Computed values

- O vacancy near the interface of HfO2/SiO2 on the (110) surface of Si, 1.2 Å into the amorphous SiO2 from interface 1, the upper (110) face of Si against SiO2, total charge 0, reaction: Si-Si + H2 → Si-H + H-Si: HSE06 (remark: one path at one site in one model; not checked against measurements) ETS − EIS 1.33 eV, reverse reaction barrier 2.63 eV, ΔE = E_final − E_initial -1.30 eV
- amorphous Ga2O3, O atom (bonded to 3 Ga; 2.61 Å from the defect) at interstitial H (charge +1; as a hydroxyl; nearest metals Ga at 2.4 Å, Ga at 2.4 Å, Ga at 2.7 Å, Ga at 2.7 Å and Ga at 2.7 Å): HSE06 on r²SCAN geometries (remark: such values missed their lab check; a learned potential made the glass) nuclear quadrupole coupling constant C_Q of ¹⁷O 5.70 MHz
- oxygen vacancy in amorphous InGaZnO4 (cooling rate 270 K/ps), sample #2, 168 atoms: r2SCAN (remark: a learned potential made the glass; not checked against measurements) mean relative energy of all O-site configurations, each locally relaxed only, vs. the lowest-energy structure found, charge +2 1.71 eV, std. dev. of the energy over all O sites, charge +2, locally relaxed structures 0.78 eV
- the gas-phase dissociative electron attachment e⁻ + AsO2Br → AsOBr⁻ + O: PBE0-D3(BJ)//ωB97X-D3(BJ) (remark: not checked against measurements) thermochemical threshold at 0 K 0.92 eV
- the reaction Al(CH3)3F* + TaF4* → Al(CH3)2F* + Ta(CH3)F4* on Al-terminated Al3Ta(110): harmonic transition-state theory on rev-vdW-DF2 (remark: this method missed its lab check on barriers; the saddle is only one stage's, and another may be higher; DFT didn't follow the whole path) log10 of the forward rate constant in site⁻¹ s⁻¹ at 200 °C and unit coverages 6.3, log10 of the forward rate constant in site⁻¹ s⁻¹ at 300 °C and unit coverages 7.2, log10 of the forward rate constant in site⁻¹ s⁻¹ at 400 °C and unit coverages 7.9, base-10 logarithm of the per-site reverse rate constant in s⁻¹ at 300 °C and unit coverages 6.5
- zircon-type ZrSiO4, interstitial tungsten: G0W0@r²SCAN + r²SCAN relaxation energies (remark: a lower state may be missing; spin-orbit coupling matters here, and is left out; less sure for a partly filled d or f shell; the carriers may be the host's own; a charge may not be stable; the host's gap may be too narrow; not converged with the cell's size; not checked against measurements) (2-/4-) transition level above the valence band 6.44 eV
- MoO2Cl2(a) → MoOCl2(a) + O(a) on the Mo(110) surface with a preadsorbed silicon density of 10.7 atoms/nm², simulation cell of 1.12 nm² in the surface plane: r²SCAN+rVV10//rev-vdW-DF2 (remark: the same calculation in rev-vdW-DF2 missed its lab check on clean surfaces' barriers; an adsorbed state may be short-lived; the barrier may be too high, as the path starts above the reactants' lowest state; the saddle has no imaginary mode on a rigid slab; the surface itself rearranges) activation energy (Ea) relative to the adsorbed reactant state 0.89 eV
- Hf0.5Zr0.5O2 (Pbcn, SG 60) with beryllium at 3.12% of cation sites, charge neutrality being kept by oxygen vacancies at 1.56% of oxygen sites, no applied stress, one SQS realization with cell contents Zr16Hf15BeO63: r²SCAN+rVV10 (remark: not checked against measurements) minimum pseudocubic lattice parameter 4.988 Å, middle pseudocubic lattice parameter 5.180 Å, length of the longest pseudocubic cell edge 5.624 Å
- antipolar Pbca ZrO2 (100) slab in vacuum (6 cation layers), indexed to lattice parameters 10.1, 5.3 and 5.1 Å, peroxo groups on both faces, from 1 added O per 27 Å² cell on each: r²SCAN+rVV10 (remark: not checked against measurements) separation of cation layers 1 and 2 (layer 1 outermost, mean of the two faces) 2.564 Å, separation of cation layers 2 and 3 (layer 1 outermost, mean of the two faces) 2.703 Å, separation of cation layers 3 and 4 (layer 1 outermost, mean of the two faces) 2.338 Å
- aqueous cleavage of the Si-O bond of Si(OH)3-OGe(OH)3 (a cluster model of SiGe's oxide) by water (helped by H3PO4), 3 additional explicit H₂O, etchant at 1 mol L⁻¹, associative reaction path: LC-ωPBE-D3(BJ)/SMD//B3LYP-D4 (remark: this method missed its lab check) free energy of activation ΔG_act (25 °C, max. rise from reactants or any prior minimum) 76.3 kJ mol⁻¹, base-10 logarithm of the per-bond Eyring rate in s⁻¹ at 25 °C and an etchant concentration of 1 mol L⁻¹ -0.6
- Ta/Ru interface with (110)_bcc ∥ (0001)_hcp, 3 small configurations sampled and the lowest in energy kept, lower crystal first, 2D unit cells matched 9:11, largest strain 0.1%, 5° between the crystals' close-packed rows, about 25% of each interface plane's atoms randomly swapped with the other's: r²SCAN + Landauer transport (remark: this method missed its lab check on sharp joins of pure metals; the mixing is imposed, and needn't be stable) area-specific resistance 0.852 fΩ m², mean electron reflectance for upward incidence from the lower Ta 59.4 %, electron reflection coefficient R (mean), top Ru side incidence 58.9 %, Landauer conductance per unit area 0.6942 ×10¹⁵ S/m²
- amorphous phase of In-Ga-Zn-O with 10:1:1 cation stoichiometry, In atom (neighbours O at 2.10, 2.13, 2.21, 2.23, 2.24 and 2.27 Å; nearest metal In at 3.19 Å), melt-quench model no. 4, without defects: r²SCAN ΔSCF (remark: not checked against measurements; a learned potential made the glass) ΔBE(In 3d) relative to the In mean in the defect-free film -0.13 eV